Computed values

Calculations on indium tantalum oxide (InTaO₄) [Cmmm] ((001)-plane biaxial strain: +4.5%, cell clamped out of plane) with DD-RSH-CAM yield a calculated smallest valence-to-conduction band gap at the same k-point of 4.662 eV.